DFT results

ligand dissociation on Al/Ir-terminated IrAl(110) (*Ir(cyclo[CCHCHCHCH])(CO)2 → *Ir(CO)2 + *cyclo[CCHCHCHCH]) by r2SCAN+rVV10//rev-vdW-DF2 (remark: the same calculation in rev-vdW-DF2 missed its lab check) => activation energy from the adsorbed reactant 1.16 eV
ZnInGaO4 (zinc indium gallium oxide) (space group R3m), P at the Ga position (PGa), ordered cell, q = +2, no phonon-electron scattering, n_def = 1e20 cm⁻³, isotropic average by PBEsol (partly with r2SCAN force constants) + T-matrix and Boltzmann transport (remark: the same calculation in r2SCAN missed its lab check on dopants that give free carriers; the defect's scattering is probably a little low; the real, disordered material conducts heat much less well) => lattice thermal conductivity at 300 K with defect scattering from force-constant changes only 20.0 W m⁻¹ K⁻¹
bare Cu(111), reaction Si2Cl6 → Si(SiCl3)Cl2* + Cl* at a full inhibitor layer of butanethiol (bound by BuSH → C4H9S* + ½ H2; 6.1 per nm²), 1.48 nm² cell, gas at 10 Pa by transition-state theory on r2SCAN+rVV10 (remark: not checked against measurements; a surface atom is drawn up, over an unknown barrier; from a constrained structure, not a true saddle; its electronic state is in doubt; with estimated vibrations) => Arrhenius activation energy of the reaction from the adsorbed state at 400 °C 2.53 eV, log10 of the frequency factor for reaction of the adsorbed molecule in s⁻¹ at 400 °C 13.0, log10(k/s⁻¹) from the adsorbed state at 400 °C -5.9, log10 of the reaction probability at 400 °C -21.5
monoclinic HfO2 (space group P21/c), Be on Hf's site, charge -2, C1 symmetry, local vibrational mode: the 2nd highest of 2 by r2SCAN meta-GGA (remark: may lie within the host's longitudinal optical band) => modal KE fraction (O neighbour, 1.55 Å from defect Be) 0.39, proportion of the vibrational mode's kinetic energy localised on the beryllium of the defect 0.37, modal KE fraction (O neighbour, 1.53 Å from defect Be) 0.11
surface-bound CCCCC on silicon-terminated NiSi2(111) by rev-vdW-DF2 => net QTAIM charge on the adsorbate -2.43 e, adsorption-induced work function shift Δφ for a surface area of 1.15 nm² per adsorbate 0.42 eV, maximum harmonic vibrational wavenumber of the adsorbate 1904 cm^-1
MoOCl4* + Si(CH3)3* → MoOCl3* + SiCl(CH3)3* on Mo(110) by harmonic transition-state theory on rev-vdW-DF2 (remark: this method missed its lab check on barriers; the barrier may be far too high, as the path may not begin at the reactant's lowest pose; only an estimate, as no saddle converged) => log10 of the forward rate coefficient in s⁻¹ per surface site at 200 °C, for unit coverages of the reactants -10.4, log10 of the forward rate coefficient in s⁻¹ per surface site at 300 °C, for unit coverages of the reactants -6.1, log10 of the forward rate coefficient in s⁻¹ per surface site at 400 °C, for unit coverages of the reactants -3.1, base-10 logarithm of the per-site reverse rate constant in s⁻¹ at 300 °C and unit coverages -2.1
diamond cubic Si (space group Fd-3m), Fe on Si's site, charge -1, spin 5/2, about Td symmetry by r2SCAN on HSE06 geometries => sum of Fe atomic spin populations 3.64 electrons, sum of Si atomic spin populations 1.37 electrons
perovskite CaTiO3 with 6 Zr for Ti in 8 formula units, one quasi-random cell, stress-free, space group P21, pseudocubic axes a ≤ b ≤ c by DFT (PBEsol) (remark: the same calculation in r2SCAN+rVV10 missed its lab check; the cell is polar, so this may be a frozen ferroelectric's response) => soft phonon frequency for polarization along a 123 cm^-1, frequency of the b-polarised soft phonon 118 cm^-1, soft-mode frequency along the c axis 70 cm^-1, proportion of the ionic dielectric response along a arising from the soft phonon 0.17, fractional soft-mode contribution to ε_ion along b 0.21, relative contribution of the soft mode to the lattice dielectric constant along c 0.16
rutile MgF2 (space group P4_2/mnm), C interstitial (C_i) by HSE06 hybrid DFT (remark: the guest may have taken a host atom's site) => nearest-neighbour C–Mg distance, charge state -3 2.08 Å
MoSi2 (molybdenum silicide) (space group I4/mmm), Sn interstitial (Sn_i) by optB86b-vdW on r2SCAN geometries (remark: not checked against measurements; may not be converged with the cell's size; a lower, disordered structure isn't counted; it pushes an atom of Si off its site) => impurity formation energy of Sn with μ_Sn = E_bulk(Sn) 7.07 eV
Co lattice-matched in-plane to an Rh(111) substrate by rev-vdW-DF2 (remark: the same calculation in r2SCAN+rVV10 missed its lab check on wetting) => per-atom energy of deposited monolayer 1 relative to the unstrained bulk metal (negative if the film wets the substrate) 0.23 eV, incremental formation energy per atom of layer 2 vs. unstrained bulk metal 0.04 eV, incremental formation energy per atom of layer 3 vs. unstrained bulk metal 0.23 eV, change in surface energy on adding the first monolayer, relative to the bulk metal 0.59 J/m^2, first-layer binding energy per atom with respect to isolated gas-phase atoms (positive if bound) 4.94 eV, burial energy per atom of the first monolayer, below the substrate's top layer -0.24 eV
gas-phase ligand exchange between TiCl4 and SiH(CH3)3 to form TiHCl3 and SiCl(CH3)3 by transition-state theory with Eckart tunneling on ωB97M-V//ωB97X-D3(BJ) (remark: not checked against measurements) => common logarithm of the high-pressure limiting rate coefficient in cm³ molecule⁻¹ s⁻¹ at 100 °C -28.1, common logarithm of the high-pressure limiting rate coefficient in cm³ molecule⁻¹ s⁻¹ at 200 °C -25.1, common logarithm of the high-pressure limiting rate coefficient in cm³ molecule⁻¹ s⁻¹ at 300 °C -23.2, common logarithm of the high-pressure limiting rate coefficient in cm³ molecule⁻¹ s⁻¹ at 400 °C -21.8
tin-doped HfO2, orthorhombic, space group Pbcn (No. 60), 25% cation-site doping, cell and ions relaxed to zero stress, single Hf24Sn8O64 SQS cell by r2SCAN+rVV10 (remark: not checked against measurements) => computed band gap Eg (counting any defect levels) 4.45 eV
polar orthorhombic (Pca21) HfO2 with uncompensated vacancies on 1.56% of the O sites, (111) film at +2% biaxial strain, Hf32O63 cell, uniform polarization reversal through the tetragonal structure by r2SCAN+rVV10 (remark: not checked against measurements) => ferroelectric switching energy barrier 66.4 meV per formula unit, end-point energy difference of the switching path (final minus initial) at fixed dopant arrangement 2.1 meV per formula unit, Psp (half the switching charge along c) 49.3 μC/cm², out-of-plane Ps 28.2 μC/cm²
TaSi2 (space group P6222), Na on Ta's site, rich limits set by the pure elements or spontaneous vacancies, ignoring other compounds by r2SCAN meta-GGA (remark: not checked against measurements) => solution energy of Na under Ta-rich conditions, relative to bulk Na 3.94 eV, solution energy of Na under Si-rich conditions, relative to bulk Na 2.56 eV
wurtzite AlN with Ca on 8.33% of the cation sites and Ta on 4.17% of the cation sites, stress-free, one quasi-random Al42Ca4Ta2N48 cell, uniform polarization reversal through the layered hexagonal structure by r2SCAN meta-GGA (remark: the same calculation in r2SCAN+rVV10 missed its lab check; real films switch at far lower fields) => Ec,int from the path's maximum slope, forward direction 25.8 MV/cm, backward intrinsic coercive field (maximum-slope estimate from the switching path) 26.0 MV/cm